WReSe4 (P2_1/m), at 6 GPa; PBE+D3(BJ); near-Fermi-level density of states (DOS, window half-width ≈ 0.4 eV) 0.311 states/eV per atom
HfZr2N3 (P-6m2), biaxial ε∥ = +0.5%, (0001) plane; RPBE; near-Fermi-level density of states (DOS, window half-width ≈ 0.4 eV) 0.248 states/eV per atom
Ba3ZrTi2Se9 (P4mm), biaxial ε∥ = -1.2%, (100) plane; DFT (PBEsol); near-Fermi-level density of states (DOS, window half-width ≈ 0.4 eV) 0.276 states/eV per atom; total energy per atom referenced to zero strain 1.834 meV atom⁻¹; avg. in-plane stress (+ = tension) -1.127 GPa
HfPt6Si6 (P6/mmm), at 2.5 GPa; DFT (PBEsol) (remark: doubtful); near-Fermi-level density of states (DOS, window half-width ≈ 0.4 eV) 0.453 states/eV per atom
ordered Sn1.5Ge0.5C (Cm); rSCAN; near-Fermi-level density of states (DOS, window half-width ≈ 0.4 eV) 0.092 states/eV per atom
Sn3Si3C4Ge2 (P3m1), [1-100] axis strained by +1%, remaining dimensions unchanged; rev-vdW-DF2; near-Fermi-level density of states (DOS, window half-width ≈ 0.4 eV) 0.148 states/eV per atom; total energy per atom referenced to zero strain 0.786 meV atom⁻¹; uniaxial normal stress (compression negative) 1.729 GPa
Ti2NbMoAl12 (Pmmm), -1.5% biaxial strain in (100), no Poisson relaxation; PW91; near-Fermi-level density of states (DOS, window half-width ≈ 0.4 eV) 0.293 states/eV per atom
Pd; WC (remark: doubtful); near-Fermi-level density of states (DOS, window half-width ≈ 0.4 eV) 1.617 states/eV per atom